Calculated properties

r²SCAN run on tetragonal ordered YTa₀.₅Nb₀.₅Ge [P-4m2, No. 115] finished: niobium electric field gradient (Vzz) = 1.99 ×10²¹ V/m², Nb quadrupolar asymmetry parameter ηQ = 0.00, Nb quadrupolar coupling constant CQ (absolute value) = 15.4 MHz, highest Nb NQR frequency = 2.57 MHz, germanium electric field gradient (Vzz) = 0.30 ×10²¹ V/m², Ge quadrupolar asymmetry parameter ηQ = 0.43
r2SCAN + spin-orbit coupling run on cubic Mn₂TaSi [Fm-3m, No. 225] finished: Mn orbital moment for magnetization along the a axis = 0.025 μ_B, Ta orbital moment for magnetization along the a axis = -0.019 μ_B
HSE06 run on monoclinic TlGeBrF₂ [P2₁/m, No. 11] finished: computed band-gap energy = 3.83 eV
r²SCAN run on monoclinic Ti₅MoC₆ [C2/m, No. 12] finished: Ti 3d projected DOS at the Fermi level (states/eV per Ti atom) = 0.34, Mo 4d projected DOS at the Fermi level (states/eV per Mo atom) = 0.94, C 2p projected DOS at the Fermi level (states/eV per C atom) = 0.17
r2SCAN+U run on trigonal TlU(AsO₄)₂ [P-3m1, No. 164] finished: formation enthalpy = -1.96 eV/atom
HSE06 run on monoclinic SrCuInP₂ [C2/m, No. 12] finished: computed minimum vertical gap between the valence and conduction bands = 1.18 eV, computed E_gap with SO coupling = 0.91 eV
r2SCAN+rVV10 run on BaPtAgBi2 [P4/nmm] finished: ε2 at 3 eV excluding the intraband (Drude) term = 13, ε2 at 5 eV excluding the intraband (Drude) term = 7.9
r2SCAN+rVV10 shifted to the HSE06 gap run on triclinic C₁₆H₁₂O [P-1, No. 2] finished: direct absorption edge (α = 1 μm⁻¹) = 3.97 eV, computed E_onset − Eg = 0.12 eV, direct absorption edge (α = 10 μm⁻¹) = 4.11 eV, optical absorption coefficient for vertical transitions at a wavelength of 589 nm = 0.00 per μm, ideal solar cell efficiency η (thickness L = 0.5 μm, direct absorption) = 0.0 %
r²SCAN run on MnNi3Ga2 [P4/mmm] finished: optical absorption per unit volume of a small spherical particle in water between 400 and 700 nm = 21 μm²/μm³, optical absorption per unit volume of a small spherical particle in water between 700 and 1350 nm = 6.3 μm²/μm³
r²SCAN run on rhombohedral Sc₂MgZr [R3m, No. 160] finished: real relative permittivity (n² − k²) at 633 nm = -9.7, ε″(633 nm) = 15
r²SCAN run on tetragonal Na₅CuO₂Se [P4/mmm, No. 123] finished: C11 = 75.0 GPa, C12 = 10.8 GPa, C13 = 24.9 GPa, C33 = 91.4 GPa, C44 = 12.3 GPa, C66 = 18.6 GPa
r²SCAN run on tetragonal YNiAs₂ [P4/nmm, No. 129] finished: C11 = 164 GPa, C12 = 48.7 GPa, C13 = 83.0 GPa, C33 = 145 GPa, C44 = 51.7 GPa, C66 = 44.3 GPa
r²SCAN run on Pb2In(PO4)(P2O7) [P21/c] finished: bulk-to-shear modulus ratio = 1.79, vl = 4.21 km/s, transverse wave speed cT = 2.39 km/s, Debye-averaged speed of sound = 2.65 km/s, θ_Debye = 331 K, minimum phonon thermal conductivity = 0.88 W/mK
HSE06 run on Ra2CePdO6 [Fm-3m] finished: computed band-gap energy = 3.17 eV
r²SCAN run on hexagonal Hf₃Zr₃AlBi₂ [P-62m, No. 189] finished: modulus of elasticity in shear = 58.9 GPa, E = 150 GPa, Poisson's ratio = 0.27, mass density = 10.2 g cm⁻³, bulk modulus = 107 GPa, universal anisotropy factor AU = 0.05
r²SCAN run on orthorhombic La₂IrPdGe₄ [Amm2, No. 38] finished: bare conduction-electron plasma energy Ep = 4.30 eV, lowest principal unscreened plasma frequency = 2.30 eV, ħω of the lowest plasmon = 13.23 eV, solar energy absorption of an opaque layer = 45 %, luminous transmittance of a 10 nm thick film = 32 %, width of the photon-energy range with hyperbolic dispersion = 0.00 eV